The reaction [C5H7O2]* + Mo(C6H6)2 → [C5H7O2]Mo(C6H6)* + C6H6 at a full inhibitor layer of acetylacetone (enol) (bound by Hacac + OH* → C5H7O2* + H2O; 3.6 per nm²) on a-Al₂O₃ with an OH site density of 7.2 sites/nm² (1.11 nm² supercell, gas pressure 10 Pa) was studied in transition-state theory on HSE06-D3(BJ)//r2SCAN+rVV10 (remark: not checked against measurements; a structure isn't fully relaxed; from a constrained structure, not a true saddle; one patch of a glass that a learned potential made; the slab has a lower form; the top may be a constrained point on the way into the layer; the true top may be higher; with estimated vibrations), where its log10 of the fraction of impinging molecules that react at 250 °C equals -18.0.

Within transition-state theory with Eckart tunneling on ωB97M-V//ωB97X-D3(BJ), the gas-phase oxidative addition RhCp + H2O → RhHCp(OH) (remark: this method missed its lab check on rates; needs a change of spin, so may be far slower; may be far slower at low pressure) is found to have a log₁₀ reaction probability per collision (100 °C, singlet surface, high-pressure limit) of -9.5, a log₁₀ reaction probability per collision (200 °C, singlet surface, high-pressure limit) of -8.4, a log₁₀ reaction probability per collision (300 °C, singlet surface, high-pressure limit) of -7.6 and a log₁₀ reaction probability per collision (400 °C, singlet surface, high-pressure limit) of -7.1.

The reaction EtSH → C2H5S* + H* (EtSH = ethanethiol) on Mo(110) (clean surface) (1.12 nm² supercell, gas pressure 10 Pa) was studied in transition-state theory on optB88-vdW//r2SCAN+rVV10 (remark: r2SCAN+rVV10 missed its lab check on sticking probabilities; an upper limit; no saddle was found), where its log10 of the fraction of impinging molecules that react at 250 °C equals 0.0.

Within transition-state theory on rev-vdW-DF2//r2SCAN+rVV10, the reaction RuO4 → RuO3* + O* at a full inhibitor layer of thiophene (bound by thiophene → C4H3S* + ½ H2; 3.9 per nm²), less one molecule per cell, on clean TiN (100) facet (1.78 nm² supercell, gas pressure 10 Pa) (remark: not checked against measurements; an unconfirmed saddle; its electronic state is in doubt; other bonds change too; with estimated vibrations) is found to have a log10 of the fraction of impinging molecules that react at 250 °C of 0.0.

The reaction [C5H9O2]* + HfCl4 → Cl* + [C5H9O2]HfCl3* at a full inhibitor layer of pivalic acid (bound by tBuCOOH → C5H9O2* + ½ H2; 3.8 per nm²), less one molecule per cell, on Ru(0001) (clean surface) (1.57 nm² supercell, gas pressure 10 Pa) was studied in transition-state theory on r2SCAN+rVV10 (remark: not checked against measurements; an upper limit; with estimated vibrations), where its log10 of the fraction of impinging molecules that react at 250 °C equals 0.0.

The reaction Hf(NEtMe)4 → Hf(NEtMe)3* + NEtMe* (with further changes of bonds, opening one of the surface's Si-O bonds; Hf(NEtMe)4 = tetrakis(ethylmethylamido)hafnium) on dried amorphous SiO2, with strained, exposed Si and 1.4 free OH per nm² (1.45 nm² cell, gas at 10 Pa) was studied in transition-state theory on rev-vdW-DF2//r2SCAN+rVV10 (remark: this method missed its lab check on sticking probabilities; a higher saddle may lie on the way; an upper limit; no saddle was found; one patch of a glass that a learned potential made; the slab has a lower form), where its log10 of the fraction of impinging molecules that react at 250 °C equals 0.0.

Within transition-state theory with Eckart tunneling on ωB97M-V//ωB97X-D3(BJ), the gas-phase reaction HfCl4 + SiH(OSiH3)3 → HfHCl3 + SiCl(OSiH3)3 (second reactant: a molecular model of a hydride; surface modeled: silica) (remark: not checked against measurements; another of the model's groups binds in the highest saddle, which may lie too low) is found to have a decadic logarithm of the fraction of reactive collisions in the infinite-pressure limit at 100 °C of -14.8, a decadic logarithm of the fraction of reactive collisions in the infinite-pressure limit at 200 °C of -13.0, a decadic logarithm of the fraction of reactive collisions in the infinite-pressure limit at 300 °C of -11.9 and a decadic logarithm of the fraction of reactive collisions in the infinite-pressure limit at 400 °C of -11.0.

Within transition-state theory on rev-vdW-DF2//r2SCAN+rVV10, the reaction [C5H7O2]* + Mo(C6H6)2 → [C5H7O2]Mo(C6H6)* + C6H6 at a full inhibitor layer of acetylacetone (enol) (bound by Hacac + NH2* → C5H7O2* + NH3; 3.4 per nm²) on amorphous Si₃N₄ with 4.3×10¹⁴ cm⁻² NH₂ and 4.3×10¹⁴ cm⁻² NH (1.16 nm² supercell, gas pressure 10 Pa) (remark: not checked against measurements; a structure isn't fully relaxed; from a constrained structure, not a true saddle; its edge-sharing tetrahedra may be unusually reactive; one patch of a glass that a learned potential made; the slab has a lower form; the top may be a constrained point on the way into the layer; with estimated vibrations) is found to have a log10 of the fraction of impinging molecules that react at 250 °C of -15.7.

Within transition-state theory on rev-vdW-DF2//r2SCAN+rVV10, the reaction [C5H7O2]* + Mo(C6H6)2 → [C5H7O2]Mo(C6H6)* + C6H6 at a full inhibitor layer of acetylacetone (enol) (bound by Hacac → C5H7O2* + ½ H2; 2.7 per nm²) on W(110) (clean surface) (1.48 nm² supercell, gas pressure 10 Pa) (remark: not checked against measurements; a structure isn't fully relaxed; from a constrained structure, not a true saddle; with estimated vibrations) is found to have a log10 of the fraction of impinging molecules that react at 250 °C of -20.4.

the gas-phase reaction Ru(C2H5)Cp(CO)2 + B(OH)(OSiH3)2 → Ru(OB(OSiH3)2)Cp(CO)2 + C2H6 (second reactant: a molecular model of boron's hydroxyl; surface modeled: silica) was studied in transition-state theory with Eckart tunneling on ωB97M-V//ωB97X-D3(BJ) (remark: not checked against measurements), where its decadic logarithm of the fraction of reactive collisions in the infinite-pressure limit at 100 °C equals -25.7, its decadic logarithm of the fraction of reactive collisions in the infinite-pressure limit at 200 °C equals -21.7, its decadic logarithm of the fraction of reactive collisions in the infinite-pressure limit at 300 °C equals -19.1 and its decadic logarithm of the fraction of reactive collisions in the infinite-pressure limit at 400 °C equals -17.3.

Within transition-state theory with Eckart tunneling on ωB97M-V//ωB97X-D3(BJ), the gas-phase ligand exchange WH2Cp2 + AlCl3 → WHCp2Cl + AlHCl2 (remark: not checked against measurements; the pair may be trapped as a complex) is found to have a decadic logarithm of the fraction of reactive collisions in the infinite-pressure limit at 100 °C of -11.1, a decadic logarithm of the fraction of reactive collisions in the infinite-pressure limit at 200 °C of -10.0, a decadic logarithm of the fraction of reactive collisions in the infinite-pressure limit at 300 °C of -9.3 and a decadic logarithm of the fraction of reactive collisions in the infinite-pressure limit at 400 °C of -8.8.

the gas-phase oxygen transfer Ir(acac)(CO)2 + N2O → IrO(acac)(CO)2 + N2 (acac: acetylacetonate) was studied in transition-state theory with Eckart tunneling on ωB97M-V//ωB97X-D3(BJ) (remark: this method missed its lab check on rates), where its decadic logarithm of the fraction of reactive collisions in the infinite-pressure limit at 100 °C equals -28.5, its decadic logarithm of the fraction of reactive collisions in the infinite-pressure limit at 200 °C equals -23.3, its decadic logarithm of the fraction of reactive collisions in the infinite-pressure limit at 300 °C equals -19.8 and its decadic logarithm of the fraction of reactive collisions in the infinite-pressure limit at 400 °C equals -17.4.

Within transition-state theory with Eckart tunneling on ωB97M-V//ωB97X-D3(BJ), the gas-phase protolysis WH2Cp2 + CH3OH → WH2(CH3O)Cp + CpH (remark: this method missed its lab check on rates; part of the path wasn't followed, so the barrier may be higher) is found to have a decadic logarithm of the fraction of reactive collisions in the infinite-pressure limit at 100 °C of -26.5, a decadic logarithm of the fraction of reactive collisions in the infinite-pressure limit at 200 °C of -22.1, a decadic logarithm of the fraction of reactive collisions in the infinite-pressure limit at 300 °C of -19.2 and a decadic logarithm of the fraction of reactive collisions in the infinite-pressure limit at 400 °C of -17.1.

The reaction O-H* + MoO2Cl2 → O-MoO2Cl* + HCl at a full inhibitor layer of trimethoxy(propyl)silane (bound by Si(nPr)(OMe)3 + H* → SiC5H13O2* + CH4O; 2.3 per nm²) on hydroxylated m-ZrO₂(1̄11) with 4.5 bridging OH/nm² (1.33 nm² supercell, gas pressure 10 Pa) was studied in transition-state theory on ωB97M-V//r2SCAN+rVV10 (remark: not checked against measurements; no saddle was found; the products lie above the transition state; with estimated vibrations), where its log10 of the fraction of impinging molecules that react at 400 °C equals -7.9.

the gas-phase oxidative addition Mo(CO)5 + HCl → MoHCl(CO)5 was studied in transition-state theory with Eckart tunneling on ωB97M-V//ωB97X-D3(BJ) (remark: this method missed its lab check on rates; part of the path wasn't followed, so the barrier may be higher; overstated, as the saddle lies below the reactants; may be far slower at low pressure), where its decadic logarithm of the fraction of reactive collisions in the infinite-pressure limit at 100 °C equals -2.3, its decadic logarithm of the fraction of reactive collisions in the infinite-pressure limit at 200 °C equals -2.5, its decadic logarithm of the fraction of reactive collisions in the infinite-pressure limit at 300 °C equals -2.7 and its decadic logarithm of the fraction of reactive collisions in the infinite-pressure limit at 400 °C equals -2.7.

the gas-phase reaction HfCp2Cl2 + SiH(OSiH3)3 → Hf(Si(OSiH3)3)CpCl2 + CpH (second reactant: a molecular model of a hydride; surface modeled: silica) was studied in transition-state theory with Eckart tunneling on ωB97M-V//ωB97X-D3(BJ) (remark: not checked against measurements), where its decadic logarithm of the fraction of reactive collisions in the infinite-pressure limit at 100 °C equals -41.0, its decadic logarithm of the fraction of reactive collisions in the infinite-pressure limit at 200 °C equals -33.8, its decadic logarithm of the fraction of reactive collisions in the infinite-pressure limit at 300 °C equals -29.1 and its decadic logarithm of the fraction of reactive collisions in the infinite-pressure limit at 400 °C equals -25.8.

Within transition-state theory with Eckart tunneling on ωB97M-V//ωB97X-D3(BJ), the gas-phase reaction TiCl4 + C6H5OH → Ti(OC6H5)Cl3 + HCl (second reactant: a molecular model of a phenolic hydroxyl; surface modeled: an oxidised carbon mask, or a resist) (remark: not checked against measurements) is found to have a decadic logarithm of the fraction of reactive collisions in the infinite-pressure limit at 100 °C of -9.7, a decadic logarithm of the fraction of reactive collisions in the infinite-pressure limit at 200 °C of -8.9, a decadic logarithm of the fraction of reactive collisions in the infinite-pressure limit at 300 °C of -8.3 and a decadic logarithm of the fraction of reactive collisions in the infinite-pressure limit at 400 °C of -7.8.

the gas-phase ligand exchange TaBr5 + SiH2Cl2 → TaBr4Cl + SiH2BrCl was studied in transition-state theory with Eckart tunneling on ωB97M-V//ωB97X-D3(BJ) (remark: not checked against measurements), where its decadic logarithm of the fraction of reactive collisions in the infinite-pressure limit at 100 °C equals -14.9, its decadic logarithm of the fraction of reactive collisions in the infinite-pressure limit at 200 °C equals -13.0, its decadic logarithm of the fraction of reactive collisions in the infinite-pressure limit at 300 °C equals -11.7 and its decadic logarithm of the fraction of reactive collisions in the infinite-pressure limit at 400 °C equals -10.8.

the gas-phase silylation Ru(C2H5)Cp(CO)2 + Si2H6 → Ru(SiH3)Cp(CO)2 + SiH3CH2CH3 was studied in transition-state theory with Eckart tunneling on ωB97M-V//ωB97X-D3(BJ) (remark: not checked against measurements; part of the path wasn't followed, so the barrier may be higher), where its decadic logarithm of the fraction of reactive collisions in the infinite-pressure limit at 100 °C equals -30.0, its decadic logarithm of the fraction of reactive collisions in the infinite-pressure limit at 200 °C equals -25.0, its decadic logarithm of the fraction of reactive collisions in the infinite-pressure limit at 300 °C equals -21.7 and its decadic logarithm of the fraction of reactive collisions in the infinite-pressure limit at 400 °C equals -19.3.

Within transition-state theory with Eckart tunneling on ωB97M-V//ωB97X-D3(BJ), the gas-phase reaction Ru(C2H5)Cp(CO)2 + Si(OH)4 → Ru(OSi(OH)3)(C2H5)(CO)2 + CpH (second reactant: a molecular model of a silanol, in a model with no Si-H; surface modeled: silica) (remark: not checked against measurements; another of the model's groups binds in the highest saddle, which may lie too low; part of the path wasn't followed, so the barrier may be higher) is found to have a decadic logarithm of the fraction of reactive collisions in the infinite-pressure limit at 100 °C of -24.2, a decadic logarithm of the fraction of reactive collisions in the infinite-pressure limit at 200 °C of -20.7, a decadic logarithm of the fraction of reactive collisions in the infinite-pressure limit at 300 °C of -18.3 and a decadic logarithm of the fraction of reactive collisions in the infinite-pressure limit at 400 °C of -16.6.